hybrid DFT (HSE06) gives the Zn–N complex (ZnSi–NSi) in Si (charge 0, spin 1/2, about Cs symmetry, nucleus: Si with 4 Si at 2.36 to 2.37 Å, 3.85 Å from the atom with the most spin, mean of 2 alike) (remark: the isotropic part lacks core polarization) a weakest principal silicon-29 hyperfine coupling of -3.92 MHz, a ²⁹Si principal hyperfine coupling constant (intermediate in magnitude) of -3.98 MHz and a largest-magnitude principal component of A(²⁹Si) of -12.1 MHz.

hybrid DFT (HSE06) gives interstitial Ta in beta-Si3N4 (P63/m) (charge +2, spin 3/2, about S6 symmetry, nucleus: Si with 4 N at 1.72 to 1.74 Å, 4.55 Å from the atom with the most spin, mean of 6 alike) (remark: the isotropic part lacks core polarization) a weakest principal silicon-29 hyperfine coupling of -0.15 MHz, a ²⁹Si principal hyperfine coupling constant (intermediate in magnitude) of -0.42 MHz and a largest-magnitude principal component of A(²⁹Si) of -0.63 MHz.

hybrid DFT (HSE06) predicts that F on O's site next to P on Si's site in α-quartz SiO2 (P3221) (charge -1, spin 1/2, about C1 symmetry, nucleus: Si with 3 O at 1.67 to 1.71 Å, 1 F at 1.69 Å and 1 P at 2.47 Å, 2.47 Å from the atom with the most spin) (remark: this charge is never the stable one; the isotropic part lacks core polarization) has a weakest principal silicon-29 hyperfine coupling of -508 MHz, a ²⁹Si principal hyperfine coupling constant (intermediate in magnitude) of -508 MHz and a largest-magnitude principal component of A(²⁹Si) of -586 MHz.

hybrid DFT (HSE06) predicts that the vacancy–O complex (VSi–OC) in beta-SiC (3C polytype, charge +1, spin 3/2, about C3v symmetry, nucleus: Si with 4 C at 1.84 to 1.89 Å, 1.84 Å from the atom with the most spin, mean of 6 alike) (remark: a state with opposed spins is lower; not HSE06's ground state; the isotropic part lacks core polarization) has a weakest principal silicon-29 hyperfine coupling of 10.7 MHz, a ²⁹Si principal hyperfine coupling constant (intermediate in magnitude) of 10.9 MHz and a largest-magnitude principal component of A(²⁹Si) of 11.4 MHz.

hybrid DFT (HSE06) predicts that the vacancy–N complex (VO–NO) in sinoite (Si2N2O) (charge +2, spin 1/2, about Cs symmetry, nucleus: Si with 4 N at 1.68 to 1.75 Å, 1.68 Å from the atom with the most spin, mean of 2 alike) (remark: the isotropic part lacks core polarization) has a weakest principal silicon-29 hyperfine coupling of 31.9 MHz, a ²⁹Si principal hyperfine coupling constant (intermediate in magnitude) of 34.7 MHz and a largest-magnitude principal component of A(²⁹Si) of 35.5 MHz.

hybrid DFT (HSE06) gives the vacancy–vacancy complex (VSi–VGe) in zincblende Si0.5Ge0.5 (an ordered alloy, charge -3, spin 1/2, about C1 symmetry, nucleus: Si with 4 Ge at 2.41 to 2.45 Å, 5.57 Å from the atom with the most spin) (remark: sensitive to the k-mesh; rough, as it's sensitive to the k-mesh; the isotropic part lacks core polarization) a weakest principal silicon-29 hyperfine coupling of -27.6 MHz, a ²⁹Si principal hyperfine coupling constant (intermediate in magnitude) of -28.2 MHz and a largest-magnitude principal component of A(²⁹Si) of -40.3 MHz.